Computed values

| compound | space group | theory | intrinsic electron or hole concentration at 900 K [cm^-3] |
|---|---|---|---|
| Y₃CuGeSe₇ | P6₃, hexagonal | r²SCAN+SOC | 2.1e+16 |